Calculated properties

At the DFT-PBEsol level, the point defect Au_Zn in rock-salt zinc oxide (substituted fraction x = 1/16) shows a mean dopant-site bond length (CN = 6) of 2.287 Å and an atomic volume change ΔΩ/Ω_0 of 2.920 %.

According to r2SCAN+D3(BJ), the point defect Li_Mg (site 1 of 2) in trigonal Mg3H4O5 (P-3m1, #164) (substituted fraction x = 1/12) (remark: doubtful: the result may have an error that comes from the set-up or the analysis) has a mean dopant-site bond length (CN = 6) of 2.131 Å.

According to DFT (LDA), Cl substituting for C in HfTaC2 (R-3m) (25% Cl) (remark: doubtful) has a mean dopant-site bond length (CN = 6) of 2.896 Å.

According to rev-vdW-DF2, the point defect Ga_Zr in trigonal ZrWSe2Te2 (P3m1, #156) (substituted fraction x = 1/4) has a mean dopant-site bond length (CN = 6) of 2.767 Å and an atomic volume change ΔΩ/Ω_0 of 1.275 %.

At the DFT-r2SCAN level, the point defect F_O (site 3 of 4) in monoclinic Mg6CdZnO8 (P2/m, #10) (doped with 12.5% fluorine) (remark: doubtful: the result may have an error that comes from the set-up or the analysis) shows a mean dopant-site bond length (CN = 6) of 2.306 Å.

According to DFT-PBE, the point defect F_N (next to 3 V and 3 Zr) in trigonal HfZrVN3 (P3m1, #156) (doped with 16.7% fluorine) has a mean dopant-site bond length (CN = 6) of 2.735 Å.

According to DFT-PBE, the point defect Si_N (next to 6 Sc) in tetragonal ordered Ga0.25Sc0.75N (P4/mmm, #123) (doped with 25% silicon) has a mean dopant-site bond length (CN = 6) of 2.801 Å and an atomic volume change ΔΩ/Ω_0 of 22.72 %.

According to DFT (LDA), Bi substituting for Si in Ag2SiTeO6 (R3) (1 in 4) has a mean dopant-site bond length (CN = 6) of 2.304 Å and an atomic volume change ΔΩ/Ω_0 of 2.911 %.

At the DFT-r2SCAN level, the point defect Bi_W (site 1 of 7) in monoclinic TaW7N8 (Pm, #6) (substituted fraction x = 1/14) shows a mean dopant-site bond length (CN = 6) of 2.850 Å and an atomic volume change ΔΩ/Ω_0 of 13.62 %.

According to DFT-PBE, the point defect Cl_O (6-fold site) in trigonal K2O (potassium oxide) (P-3, #147) (substituted fraction x = 1/9) has a mean dopant-site bond length (CN = 6) of 3.346 Å and an atomic volume change ΔΩ/Ω_0 of 14.35 %.

According to PBE+D3(BJ), the point defect La_Hf (site 2 of 4) in trigonal Hf2SSeTe2 (P3m1, #156) (substituted fraction x = 1/12) has a mean dopant-site bond length (CN = 6) of 3.241 Å and an atomic volume change ΔΩ/Ω_0 of 3.207 %.

At the DFT-PBEsol level, Ge substituting for Al (site 1 of 3) in InAl3O6 (R3) (1 in 12) (remark: doubtful) shows a mean dopant-site bond length (CN = 6) of 1.946 Å.

At the DFT-r2SCAN level, the point defect Cu_Zn in cubic Cs2MgZnF6 (Fm-3m, #225) (substituted fraction x = 1/4) shows a mean dopant-site bond length (CN = 6) of 2.121 Å and an atomic volume change ΔΩ/Ω_0 of 0.686 %.

At the DFT-PBE level, the point defect Bi_Ni in cubic perovskite potassium nickel trifluoride (Pm-3m, #221) (substituted fraction x = 1/6) shows a mean dopant-site bond length (CN = 6) of 2.273 Å and an atomic volume change ΔΩ/Ω_0 of 9.223 %.

According to DFT-PBE, F substituting for N (site 2 of 4) in TaNb6N7 (P-6m2) (14.3% F) has a mean dopant-site bond length (CN = 6) of 2.557 Å and an atomic volume change ΔΩ/Ω_0 of 11.55 %.

According to DFT-PBEsol, S substituting for Br in rock-salt AgBr (Fm-3m) (1 in 16) has a mean dopant-site bond length (CN = 6) of 2.528 Å and an atomic volume change ΔΩ/Ω_0 of -0.521 %.

At the DFT-PBE level, the point defect Cd_Al in α-rubidium tetrafluoroaluminate (P4/mbm, #127) (substituted fraction x = 1/4) shows a mean dopant-site bond length (CN = 6) of 2.179 Å and an atomic volume change ΔΩ/Ω_0 of 8.269 %.

At the r2SCAN+D3(BJ) level, the point defect Ta_Nb in trigonal NbWSe3Te (P3m1, #156) (substituted fraction x = 1/4) (remark: doubtful: the cells may differ in a second way, such as a distortion that only some of them made, so their differences needn't come from the stated change) shows a mean dopant-site bond length (CN = 6) of 2.579 Å.

According to DFT-PBEsol, the point defect Ge_Al (site 2 of 2) in monoclinic YSc2AlN4 (C2, #5) (doped with 16.7% germanium) has a mean dopant-site bond length (CN = 6) of 2.173 Å.

According to DFT-PBEsol, Bi substituting for Mo (site 1 of 2) in Ta2Mo2CN3 (P3m1) (25% Bi) has a mean dopant-site bond length (CN = 6) of 2.829 Å and an atomic volume change ΔΩ/Ω_0 of 11.75 %.

According to DFT-r2SCAN, Cd substituting for Li in RbLi2H3 (P-3m1) (1 in 8) (remark: doubtful) has a mean dopant-site bond length (CN = 6) of 2.231 Å and an atomic volume change ΔΩ/Ω_0 of 2.826 %.

At the DFT-PBE level, the point defect Bi_Se in naumannite (silver selenide) (substituted fraction x = 1/8) shows a mean dopant-site bond length (CN = 6) of 3.019 Å and an atomic volume change ΔΩ/Ω_0 of 5.197 %.

At the DFT-PBE level, Cl substituting for O (site 2 of 4) in Mg6ZnO7 (R-3m) (4.76% Cl) shows a mean dopant-site bond length (CN = 6) of 2.590 Å and an atomic volume change ΔΩ/Ω_0 of 7.109 %.

At the DFT-PBEsol level, the point defect Al_Mg (site 3 of 3) in rhombohedral Mg5Zn2O7 (R-3m, #166) (doped with 20% aluminum) shows a mean dopant-site bond length (CN = 6) of 2.003 Å and an atomic volume change ΔΩ/Ω_0 of 10.41 %.